Computed values

* loss of H⁺ and 2 H<sub>2</sub>O from [LaCl<sub>2</sub>(H<sub>2</sub>O)<sub>7</sub>]⁺ in water to give [LaCl<sub>2</sub>(OH)(H<sub>2</sub>O)<sub>4</sub>]: r²SCAN-D4/SMD//B3LYP-D4 with no outer waters and a literature proton hydration energy (remark: the same calculation in ωB97M-V/SMD missed its lab check; the method's mean absolute error on like measurements is 4.0 log units) pKa at 25 °C 13.0
* amorphous oxide with a metal composition of In:Ga:Zn = 2:1:3, In atom (bonded to 6 O; 2.82 Å from the defect) at interstitial H (charge -1; as a hydroxyl; nearest metals Zn at 2.6 Å, Zn at 2.6 Å, In at 2.6 Å, In at 2.8 Å and In at 2.8 Å): DFT-r2SCAN (remark: such values missed their lab check, which had only other elements; a learned potential made the glass; it may ionize in a larger cell; metals trap two of the electrons, and in HSE06 such forms are almost never as stable as charge +1; includes a lasting rearrangement of the glass) quadrupole coupling C_Q of ¹¹⁵In 208 MHz, field-gradient asymmetry η 0.57
* hexagonal boron nitride, Mg<sub>B</sub>–Si<sub>B</sub>, at the measured lattice, charge +1, spin 1/2, about C1 symmetry, nucleus: Mg with 4 N at 1.92 to 2.19 Å, part of the defect, 2.0 Å from the atom with the most spin: DFT-HSE06 quadrupole coupling eQVzz/h of ²⁵Mg 11.6 MHz, field-gradient asymmetry η 0.03, net spin on the atom (in its Voronoi cell) 0.003 electrons, net s spin on the atom (in its PAW sphere) -0.003 electrons, net p spin on the atom (in its PAW sphere) 0.001 electrons, net d spin on the atom (in its PAW sphere) 0.003 electrons
* single F atom inserted into amorphous W<sub>2</sub>C, in one cell, at the highest saddle of the easiest endless path, with nearby atoms W 2.05, W 2.05, W 2.06 Å away, without zero-point energy: RPBE on rescaled r²SCAN geometries (remark: not checked against measurements; an unconverged hop may be higher; for H in metallic glasses such barriers are mostly above the measured ones; a learned potential made the glass) activation energy of permeation (per atom, from F2 gas) 1.30 eV
* aqueous-phase Si–O bond breaking in the Si(OH)<sub>3</sub>-OB(OH)<sub>2</sub> borosilicate-glass cluster model by anionic OH⁻ with N(CH<sub>3</sub>)<sub>4</sub>⁺, 3 further explicit waters, etchant at 1 mol/L, its parts already together, associative path: ωB97M-V/SMD//B3LYP-D4 (remark: this method missed its lab check; the change with temperature is unreliable) Gibbs energy barrier at 80 °C (largest rise from the reactants or any minimum reached first) 57.3 kJ/mol, log10 of the Eyring rate per bond in s⁻¹ (80 °C, 1 mol/L of preassociated etchant) 4.4
* Ge(100)-(2×1), with one H on each dimer atom, etch step (*Ge)2(*GeH)GeF + F(g) → (*Ge)(*GeH)GeF2 + *Ge• (F• breaking the Ge-Ge back bond), 1.28 nm² cell: r²SCAN+rVV10 (remark: its electronic state is in doubt; the etchant has already bound at the start; the saddle may be that of another motion) zero-point correction to the activation barrier (from the start of the path) -0.02 eV, zero-point correction to the transition-state energy (relative to the separated reactants) 0.03 eV
* Si (elemental silicon), In<sub>Si</sub>–Ni<sub>i</sub>, charge -1, atom: Si with 3 Si at 2.32 to 2.33 Å and 1 In at 2.53 Å, 2.5 Å from the defect: r²SCAN ΔSCF (remark: such values missed their lab check; one k-point can split like atoms by about 0.3 eV; the frozen core may make Si's shifts 10 to 20% too large) core-level Si 2p binding-energy shift (relative to the perfect crystal) -0.84 eV, initial-state part of the Si 2p shift (relative to the perfect crystal) -0.76 eV, final-state (screening) part of the Si 2p shift (relative to the perfect crystal) -0.08 eV
* anatase titanium(IV) oxide (I4<sub>1</sub>/amd, tetragonal), N<sub>O</sub> center, net spin 1 μB at charge +4 and 2 μB at charge +3, in a metastable form at charge +4: DD-r²SCAN (remark: it has rearranged away from the named sites; one charge is never the lowest (negative U); one vibration describes it poorly; from an extrapolated curve; such barriers missed their lab check, and real ones can be far lower) classical capture barrier from the configuration-coordinate curves (electron capture at charge +4) 0.70 eV, Marcus capture barrier (electron capture at charge +4) 0.17 eV
* clean (-111) face of HfO<sub>2</sub> in the monoclinic phase, surface O atom (bonded to Hf, and to C of the adsorbate; 0.5 Å above the adsorbate-free surface's top heavy atom) beside reacted CF2 (split into CF (on Hf and O) and F (on Hf)), coverage 0.76 per nm²: r²SCAN+rVV10 (remark: other products may be lower) bond length O-Hf 2.25 Å, bond length O-C (to the adsorbate) 1.23 Å
* an extra Zn atom in amorphous Y2O3, Fermi level at mid-gap: r²SCAN+rVV10 on r²SCAN geometries (remark: not checked against measurements; a learned potential made the glass) most stable charge state 2 e
* gaseous Fe(acac)3, name: tris(acetylacetonato)iron: ωB97M-V//ωB97X-D3(BJ) ground-state spin multiplicity 6
* AlN (aluminium nitride), Zr<sub>Al</sub>–Zr<sub>Al</sub>, charge +1, spin 1/2, about Cs symmetry, nucleus: Zr with 4 N at 2.04 to 2.09 Å, part of the defect and with the most spin, mean of 2 alike: DD-PBE0 on HSE06 geometries net spin on the atom (in its Voronoi cell) 0.298 electrons
* O-site N in amorphous Ga-Zn mixed oxide ([Ga]:[Zn] = 1:2), mean over sites, Fermi level at the conduction band minimum, against ½N2 and ½O2: HSE06 (relaxed in HSE06) (remark: a learned potential made the glass; not checked against measurements, and a related check on crystals missed) formation energy (charge +1) 5.98 eV, formation energy (charge 0) 4.58 eV, formation energy (charge -1) 3.44 eV
* adsorbed CH<sub>3</sub>CH<sub>2</sub>CH on the Al/Cu-terminated (001) facet of the η2 phase of CuAl (lattice parameters a > c > b): optB88-vdW//rev-vdW-DF2 (remark: the same calculation in rev-vdW-DF2 missed its lab check) formation energy (against CH4(g) and H2(g)) 1.76 eV
* rutile tin(IV) oxide, C<sub>Sn</sub> center, neutral, C relaxed off the site, like an interstitial beside a vacancy: r²SCAN + T-matrix (remark: not checked against measurements) lowest resonant phonon-scattering frequency (sharp or broad, from the scattering phase shifts) 3.0 THz
* c-diindium trioxide, Ag<sub>In</sub> center, on the In site with 6 O neighbours at a mean 2.19 Å, net spin 0 μB at charge 0 and 1 μB at charge -1: DFT-HSE06 (remark: the host also self-traps holes; such barriers missed their lab check, and real ones can be far lower) classical capture barrier from the configuration-coordinate curves (hole capture at charge -1) 0.33 eV, Marcus capture barrier (hole capture at charge -1) 0.20 eV
* the gas-phase oxidative addition NbHCp2 + SiH4 → NbH2(SiH3)Cp2: ωB97M-V//ωB97X-D3(BJ) (remark: this method missed its lab check on transition metals' reaction enthalpies) reaction enthalpy at 298 K -114.3 kJ/mol, Gibbs energy of reaction at 100 °C and 1 bar -48.4 kJ/mol, Gibbs energy of reaction at 200 °C and 1 bar -31.0 kJ/mol, Gibbs energy of reaction at 300 °C and 1 bar -13.8 kJ/mol, Gibbs energy of reaction at 400 °C and 1 bar 3.1 kJ/mol
* GaAs (F-43m) with Ca replacing 1.56% of the Ga atoms (3.4×10²⁰ cm⁻³), periodic array of neutral dopants, at the undoped r2SCAN lattice: DFT-r2SCAN (remark: not checked against measurements) change from spin-orbit coupling in the Fermi level's depth in the band (undoped host with as many holes in rigid bands) 0.086 eV
* splitting of an acac ligand from adsorbed Cu(acac)2, giving adsorbed Cu(acac) and co-adsorbed acac, on the Al-terminated (001) surface of θ-CuAl<sub>2</sub> precovered with 1.6 CH<sub>3</sub>CH(CH<sub>2</sub>)CH<sub>3</sub> per square nanometre, 1.83 nm² cell, acac: acetylacetonate: rev-vdW-DF2 (remark: this method missed its lab check on clean surfaces' barriers; the surface itself rearranges; a bond is so stretched that an adsorbate may be little more than its pieces; the layer rearranges into a lower form than its reference; an adsorbed state may be short-lived; it may split as it lands; counts from the reactant's rearranged layer) activation barrier from the adsorbed reactant 0.04 eV
* MgZnSe2 (P-4m2), P on Se's site, an ordered alloy: DD-RSH-CAM (remark: this method missed its lab check) transition level above valence band (0/-1) 1.43 eV, transition level below conduction band (0/-1) 2.32 eV
* substrate-free ZrO<sub>2</sub> film with a thickness of 6 cation layers, cut parallel to the (010) plane of the polar Pca21 crystal, polar axis c, 2×1 cell, bare, doped with 2 Y for Zr and 1 O vacancy per 54 Å² cell, dopants in the middle layers: one-shot HSE06 on r²SCAN+rVV10 orbitals and geometries (remark: not checked against measurements; the doped film is only metastable; the k-mesh can miss a band edge) ionisation energy (face with the higher vacuum level) 8.77 eV, ionisation energy (face with the lower vacuum level) 8.64 eV, electron affinity (face with the higher vacuum level) 3.98 eV, electron affinity (face with the lower vacuum level) 3.85 eV, calculated band gap (counting any surface states) 4.79 eV
* amorphous oxide with a metal composition of In:Ga:Zn = 1:3:2, O atom (of a hydroxyl; neighbours Ga at 1.92 Å (which has 5 O), In at 2.18 Å (5 O); H at 0.980 Å; 0.98 Å from the defect) at interstitial H (charge +1; as a hydroxyl; nearest metals Ga at 2.5 Å, In at 2.6 Å, Zn at 2.7 Å, Ga at 2.9 Å and Ga at 3.3 Å), 1 eV broadening, energy scale calibrated to ZnO's measured peak: r²SCAN with half a core hole (remark: not checked against measurements; a learned potential made the glass) peak cross-section of the O K-edge absorption (1st of 2 peaks) 0.93 Mb, peak cross-section of the O K-edge absorption (2nd of 2 peaks) 1.25 Mb
* bare β-Si3N4(0001), C atom (bonded to H and 2 C) of intact adsorbed RuCp2, coverage 0.67 per nm²: PBEsol ΔSCF on r²SCAN+rVV10 geometries (remark: not checked against measurements; the surface is metastable, as it has a lower form; partly dissociated, with a bond stretched by over 18%; less sure, as electrons probably drifted into a level that the hole pulls down) core-level C 1s binding-energy shift (relative to C bonded to H, 2 C and Ru in gaseous RuCp2) -0.24 eV
* α-germanium(II) telluride, Al<sub>i</sub> center, with the pure elements as reservoirs: DFT-HSE06 (remark: a lower state may be missing; the guest may have taken a host atom's site; not checked against measurements) formation energy with Fermi level in mid gap 1.25 eV, most stable charge with Fermi level in mid gap -1 e, formation energy with Fermi level at valence band top (charge -1) 1.61 eV
* amorphous oxide with a metal composition of In:Ga:Zn = 2:3:1, O atom (bonded to 1 In and 2 Ga; 3.91 Å from the defect) at an O vacancy with one H 5.5 Å away (charge +1; as H on metal; the missing O was bonded to 1 In and 2 Ga; the metals nearest to the vacant site are Ga at 1.8 Å, Ga at 2.1 Å, In at 2.3 Å, Ga at 2.8 Å and Ga at 3.3 Å): DFT-r2SCAN (remark: not checked against measurements; a learned potential made the glass; without the cell's charged background, about 0.2 eV higher per unit of positive charge; with the core hole its sign may differ) initial-state O 1s binding-energy shift (relative to its element's mean in the defect-free film) 0.07 eV, initial-state O 1s binding-energy shift (relative to the same atom without the defect) 0.10 eV
* ScAl<sub>2</sub> (Fd-3m, cubic), freestanding (110) thin film (t = 1.69 nm), 13 atomic layers, both faces Al-terminated, 300 K, current along [1-10]: DFT-r2SCAN (remark: not checked against measurements) ballistic conductance per width (Fermi level shifted by -0.2 eV) 11.6 G₀/nm, ballistic conductance per width (Fermi level shifted by -0.1 eV) 10.3 G₀/nm, ballistic conductance per width (Fermi level shifted by +0.1 eV) 8.94 G₀/nm, ballistic conductance per width (Fermi level shifted by +0.2 eV) 8.52 G₀/nm
* sinoite (disilicon dinitride oxide), P<sub>Si</sub>–P<sub>Si</sub>, in its lowest form at each charge: DFT-r2SCAN (remark: not checked against measurements) lowest principal value of the elastic dipole (positive if it expands the crystal) (charge -2, Fermi level at the valence band top) 5.9 eV, middle principal value of the elastic dipole (positive if it expands the crystal) (charge -2, Fermi level at the valence band top) 12.3 eV, highest principal value of the elastic dipole (positive if it expands the crystal) (charge -2, Fermi level at the valence band top) 14.1 eV
* the reaction Al(iPr-amd)Cl2* → AlCl2* + iPr-amd* on Al-terminated Ni2Al3(10-11), iPr-amd: N,N'-diisopropylacetamidinate: optB88-vdW//rev-vdW-DF2 (remark: the same calculation in rev-vdW-DF2 missed its lab check) activation barrier from the adsorbed reactant 0.71 eV, energy of the transition state relative to the gas-phase reactant -1.19 eV
* theta-aluminum(III) oxide, N<sub>O</sub>–V<sub>Al</sub>, charge -2, spin 1, on the Al site with 4 O at a mean 1.77 Å and the O site with 3 Al at a mean 1.83 Å, about Cs symmetry, nucleus: Al with 6 O at 1.81 to 2.08 Å, part of the defect, 6.33 Å from the atom with the most spin: DD-PBE0 on HSE06 geometries quadrupole coupling eQVzz/h of ²⁷Al -11.9 MHz, net spin on the atom (in its Voronoi cell) 0.000 electrons
* amorphous ternary oxide containing indium and gallium in a mole ratio of 2 to 1, O atom (bonded to 3 In and 1 Ga at 1.98 to 2.53 Å), defect-free, quenched sample 3: r²SCAN with semicore states (remark: such values missed their lab check; a learned potential made the glass) quadrupole coupling C_Q of ¹⁷O 3.87 MHz
* hexagonal lanthanum sesquioxide (P-3m1, trigonal), Fe<sub>La</sub> center, charge +1, spin 3, about Cs symmetry, nucleus: La with 7 O at 2.33 to 2.71 Å, 3.38 Å from the atom with the most spin: PBEsol on HSE06 geometries (remark: not a gapped ground state in this method) net spin on the atom (in its Voronoi cell) 0.005 electrons
* osmium adatom on zinc (0001): RPBE (remark: the same calculation in r2SCAN+rVV10 missed its lab check on metal adatoms; the adatom is partly embedded, or the surface buckles under it) adsorption energy from the free atom (negative if bound) -4.351 eV